Calculated properties

O_i in amorphous In₂O₃, at a site where it relaxes in charge state 0 to a peroxide ion, with O–In bonds of 2.23, 2.31 and 2.49 Å on one O and 2.16 and 2.43 Å on the other
functional: HSE06
remark: a learned potential made the glass; not checked against measurements, and a related check on crystals missed; one site in one model
(2-/0) CTL above the VBM: 1.50 eV

clean (110) facet of W, reaction MoO2Cl2 → MoO2Cl* + Cl* at a full inhibitor layer of acetic acid (bound by AcOH → C2H3O2* + ½ H2; 7.4 per nm²), less one molecule per cell,, 1.48 nm² slab cell, gas phase at 10 Pa
functional: transition-state theory on rev-vdW-DF2//r2SCAN+rVV10
remark: not checked against measurements; a product has no bond to the surface, and might desorb; an unconfirmed saddle; the inhibitors move aside, over an unknown barrier; the product can fall back, so it assumes a further step that takes 1 s; with estimated vibrations
base-10 logarithm of the per-site net rate in s⁻¹ at 250 °C, assuming no competing reactions: -19.7
base-10 logarithm of the per-site net rate in s⁻¹ at 400 °C, assuming no competing reactions: -18.5
base-10 logarithm of the per-site net rate in s⁻¹ at 550 °C, assuming no competing reactions: -17.7

non-crystalline Ga-Zn oxide of metal composition Ga:Zn = 1:1, O atom (neighbours Ga at 1.86 Å (which has 3 O), Ga at 1.89 Å (4 O), Zn at 2.02 Å (4 O); 3.23 Å from the defect) at an O vacancy holding one H (charge 0; as H on metal; the missing O was bonded to 2 Ga and 1 Zn; nearest metals Zn at 1.8 Å, Ga at 1.9 Å, Ga at 2.1 Å, Zn at 3.4 Å and Ga at 3.5 Å)
functional: LAK on r2SCAN geometries
remark: a learned potential made the glass; this form is never the stable one in HSE06
s-orbital spin population in the atom's PAW sphere: 0.005 electrons
p-projected spin density integrated over the atomic PAW sphere: 0.048 electrons

C54 Si₂Ti, Va_Ti-mediated Cr_Ti diffusion, path: the lowest for long-range travel along one line
functional: r2SCAN
remark: a rival form or path lies close; not checked against measurements
minimum eigenvalue of ΔP_ij = P_ij(saddle) − ⟨P_ij(ground state)⟩, averaged over orientations, P being the elastic dipole tensor (positive for expansion): -1.9 eV
intermediate principal value of the saddle-point elastic dipole tensor relative to the orientation-averaged ground state (positive = expansive): 10.1 eV
largest principal value of the saddle-point elastic dipole tensor relative to the orientationally averaged ground-state dipole tensor (positive for lattice expansion): 18.0 eV